DFT results

## low-density amorphous structure of InGaZnO₄ at 5.53 grams per cubic centimetre, In atom (neighbours O at 2.07, 2.07, 2.08 and 2.10 Å; nearest metal Zn at 3.09 Å; 2.3 Å from the defect) at an O vacancy holding one H (charge 0; as H on metal; the missing O was bonded to 3 In and 1 Ga; nearest metals In at 1.9 Å, Zn at 2.1 Å, In at 2.3 Å, Ga at 3.0 Å and Ga at 3.5 Å)
r2SCAN results
remark: not checked against measurements; a learned potential made the glass; this method's Ga and In couplings were 30 to 70% too small in two measured radicals; the isotropic part lacks core polarization; this form is never the stable one in HSE06
a_iso(¹¹⁵In): 489 MHz
weakest principal hyperfine coupling to the indium-115 nucleus: 481 MHz
¹¹⁵In HFCC (intermediate-magnitude principal component): 482 MHz
largest-magnitude principal value of the ¹¹⁵In hyperfine tensor: 504 MHz